DFT results

According to optB88-vdW, a (100)-oriented film of Al2NbTa2 (thickness: approx. 14 Å, indexing: ordered cell, substitution: Zn for outermost Al) has a calculated bandgap of 0.00 eV. At the LDA (VWN) level, Ag2Ba (space group P6/mmm, #191) shows a calculated bandgap of 0.00 eV.